Task: estimate the GGA-PBEsol result for CuAg<sub>3</sub>Si<sub>2</sub>Se<sub>6</sub> (#1).
Answer: E<sub>form</sub> -0.21 eV/atom

Q: What does HSE give for Y<sub>2</sub>Ir<sub>4</sub>RhB<sub>4</sub> (#69)?
A: The density of states within about 0.4 eV of the Fermi energy is 0.217 states/eV per atom.

Task: estimate the GGA-PBEsol result for a (001)-oriented Sc<sub>2</sub>Ti<sub>2</sub>CBi<sub>2</sub> surface (#139) (14.9 Å film).
Answer: surface energy 0.58 J/m²

Q: What does r2SCAN+rVV10 give for antimony incorporated on the selenium sublattice in PdSe<sub>2</sub>O<sub>5</sub> (#15) (1 in 8)?
A: The total spin moment per cell is 1 μB and the largest single-site spin moment (m<sub>max</sub>) is 0.265 μB.

Task: estimate the r²SCAN result for the (110) surface of GdPtSi (I41md) (7.2 Å film).
Answer: density of states within about 0.2 eV of the Fermi energy 0.580 states/eV per atom, spin polarization near E<sub>F</sub> 10.34 % and largest single-site spin moment (m<sub>max</sub>) 6.858 μB

Q: What does HSE give for cadmium incorporated on the gallium sublattice (5-fold site) in Ca<sub>2</sub>AgCu<sub>4</sub>Ga<sub>3</sub> (#21) (1 in 9)?
A: The density of states within about 0.4 eV of the Fermi energy is 0.358 states/eV per atom.

Task: estimate the HSE06+D3 result for a 2D form of SnSSe (#12) (1 layer).
Answer: cleavage energy 0.21 J/m²

Task: estimate the r²SCAN result for a thin film exposing the (001) face of WAl (about 12 Å thick ({100} on the underlying cubic axes)).
Answer: density of states within about 0.2 eV of the Fermi energy 0.114 states/eV per atom